Calculated properties

atomic F adsorbed on fluorinated anatase TiO2(101), with 5.2 terminal F and 5.2 bridging F per nm², coverage of 0.86 × 10¹⁴ cm⁻² / r²SCAN+rVV10 (remark: not checked against measurements) / electronic adsorption energy ΔE_ads, exothermic negative -0.81 eV / adsorption energy using one-half the total energy of free F2 as the zero 0.06 eV
Rh [Fm-3m], free-standing (110) nanofilm (thickness 1.75 nm), 13 monolayers, 300 K, transport along [001] / PBEsol on rescaled r²SCAN geometries (remark: not checked against measurements; functionals differ widely on its moments) / conductance per unit width in the ballistic limit (Fermi energy shifted by -0.2 eV) 30.9 G₀/nm / conductance per unit width in the ballistic limit (Fermi energy shifted by -0.1 eV) 32.3 G₀/nm / conductance per unit width in the ballistic limit (Fermi energy shifted by +0.1 eV) 34.6 G₀/nm / conductance per unit width in the ballistic limit (Fermi energy shifted by +0.2 eV) 39.5 G₀/nm
gaseous TeI, name: tellurium monoiodide / ωB97M-V//ωB97X-D3(BJ) (remark: not checked against measurements; probably a little low, as the bonds to iodine come out too short) / electron affinity at the fixed neutral geometry 2.23 eV / vertical photodetachment energy of the anion 2.35 eV
amorphous InGaZnO4, O atom (bonded to 1 In, 1 Ga and 2 Zn; to 1 In, 1 Ga and 1 Zn without the defect; 3.62 Å from the defect) at interstitial H (charge +1; as a hydroxyl; nearest metals Ga at 2.4 Å, Zn at 2.6 Å, Ga at 2.6 Å, Ga at 3.1 Å and Zn at 3.1 Å) / LAK on r²SCAN geometries (remark: such values missed their lab check; a learned potential made the glass) / NQCC C_Q for ¹⁷O -2.96 MHz
a-Si3N4, one He atom, at rest in the lowest-energy site of one cell, centered 2.61 Å from the nearest atom of the pristine glass, shortest contact He–N 2.63 Å / r²SCAN+rVV10 (remark: a learned potential made the glass) / Bader charge on He -0.03 e / max. atomic displ. (host atoms) 0.03 Å / energy cost of deforming the glass 0.01 eV
VN [P-6m2], Al migration by the interstitial mechanism / HSE06 on r²SCAN geometries (remark: not checked against measurements; a hybrid on so coarse a k-mesh is unreliable in a metal) / activation energy for migration in three dimensions 2.13 eV
wurtzite ZnO with Al on 8.33% of the cation sites and compensating vacancies on 4.17% of the cation sites, stress-free, one quasi-random Zn42Al4O48 cell / HSE06 (remark: the same calculation in r2SCAN+rVV10 missed its lab check) / optical dielectric constant normal to the c-axis 3.54 / ε∞,∥ 3.59
gas-phase bond fission of NiF3 yielding NiF2 + F / ωB97M-V//ωB97X-D3(BJ) (remark: not checked against measurements) / bond dissociation energy at 0 K 1.80 eV
gas-phase reaction W(CO)5(NH3) → W(CO)5 + NH3 / a collision-limit estimate on CCSD(T)//PBE0-D3(BJ) (remark: not checked against measurements) / upper limit of log10 k∞ (k∞ in s⁻¹) at 200 °C 2.4 / upper limit of log10 k∞ (k∞ in s⁻¹) at 300 °C 5.1 / upper limit of log10 k∞ (k∞ in s⁻¹) at 400 °C 6.9
regular network In-O bond near the interface of a-In3GaZn2O8 with an a-Al2O3 overlayer, 3.3 Å into the amorphous In3GaZn2O8 from interface 2, total charge 0, reaction: In-O + H2O → In-OH + H-O / r2SCAN (remark: one path at one site in one model; an end point may not be fully relaxed; only H's modes are counted; not checked against measurements) / ΔE_ZPE‡ (forward, H) -0.155 eV / zero-point energy contribution to the forward reaction barrier for deuterium -0.110 eV / zero-point contribution to the barrier of the back reaction with hydrogen -0.138 eV / zero-point energy correction to the reverse barrier for deuterium -0.097 eV / reaction-energy shift from zero-point motion for ¹H -0.018 eV / ΔE_ZPE (reaction, D) -0.013 eV
gas-phase dissociation WO2(OMe)⁺ → WO2 + OCH3⁺ (rearranged) / ωB97M-V//ωB97X-D3(BJ) (remark: not checked against measurements; spin-contaminated) / energy of dissociation at 0 K 3.18 eV
pair of neutral Cs and La atoms in vacuum, different orbitals for different spins, lowest state found / scalar-relativistic CCSD(T) (remark: unlike r2SCAN's) / difference between the numbers of majority- and minority-spin electrons at 0.9 Å 0.00 / difference between the numbers of majority- and minority-spin electrons at 1 Å 0.00 / difference between the numbers of majority- and minority-spin electrons at 1.3 Å 2 / difference between the numbers of majority- and minority-spin electrons at 1.5 Å 2 / difference between the numbers of majority- and minority-spin electrons at 1.6 Å 2 / difference between the numbers of majority- and minority-spin electrons at 1.8 Å 2
As-substituted 4H-SiC (P63mc, dopant concentration 3.8×10²⁰ cm⁻³, 0.781% of C positions), r2SCAN cell dimensions of the dopant-free crystal, periodic neutral dopants, h site 4-fold coordinated by Si, local point group 3m, spin-orbit effects excluded / r2SCAN (remark: the same calculation in HSE06 missed its lab check; another form is close in energy, and other methods may prefer it) / theoretical shift in band-gap energy when the undoped host is given as many electrons, balanced by a uniform positive background charge -0.003 eV / optical effective mass of the undoped host with the same number of electrons added in a jellium background 0.407 m0 / unscreened ωp of the jellium-compensated pristine host at equal electron concentration 1.13 eV
monoclinic HfO2, substitutional tantalum impurity at the hafnium site, +1 charge state, 1 × 10²⁰ defects per cm³, excluding scattering by free carriers, isotropic average / HSE06 (partly with r²SCAN force constants) + T-matrix and Boltzmann transport (remark: the same calculation in r2SCAN missed its lab check on dopants that give free carriers; the defect's scattering is probably a little low; the change in the bonds probably reaches beyond the atoms calculated; the host's anharmonic force constants fit less well than usual) / κ_lat at 300 K with boundary scattering (L = 20 nm) 5.30 W/m·K / κ_lat at 300 K with boundary scattering (L = 100 nm) 8.27 W/m·K / κ_lat at 300 K with boundary scattering (L = 1000 nm) 11.5 W/m·K
CH2CH* → CH2* + CH* on Ni/Si-terminated NiSi(111) / r²SCAN+rVV10//rev-vdW-DF2 (remark: not checked against measurements) / reaction energy relative to isolated adsorbed species, without coadsorbate interactions 0.33 eV
AlBr2Cl adsorbed on Al-terminated Al3Ta(110) / rev-vdW-DF2 (remark: this method missed its lab check) / adsorbate binding energy (negative = attractive) -2.41 eV / formation energy relative to Al(s), HBr(g), HCl(g) and H2(g) -5.40 eV